Simulation summary

DFT-PBEsol gives La2Ni4P3 in I-4m2 an E_f of -1.01 eV per atom.